DFT results

crystal; space group; method; remark; result
Rb3La2PuO6; C2/m, no. 12; r²SCAN; -; "closest Pu–O contact distance 2.39 angstrom; closest La–O contact distance 2.46 angstrom; closest Rb–O contact distance 2.95 angstrom"
CaZn(TeO3)2; C2/c, no. 15; r²SCAN+rVV10; -; "EFG V_zz (Ca) -2.69 ×10²¹ V/m²; calcium electric field gradient (EFG) asymmetry parameter 0.32; magnitude of the Ca quadrupole coupling constant 2.66 MHz; highest NQR transition frequency for Ca 0.564 MHz; EFG V_zz (Zn) -5.39 ×10²¹ V/m²; zinc electric field gradient (EFG) asymmetry parameter 0.33"
LaNi2Ga9; P6/mmm, no. 191; r²SCAN; elastically unstable; D_calc 7.09 g/cc
Sn4As3; R-3m, no. 166; r²SCAN+rVV10; -; "rigidity modulus 37.6 GPa; Young's modulus 91.7 GPa; Poisson's coefficient ν 0.22; D_calc 6.66 g/cc; incompressibility K 54.1 GPa; universal anisotropy index (5G_V/G_R + K_V/K_R − 6) 0.53"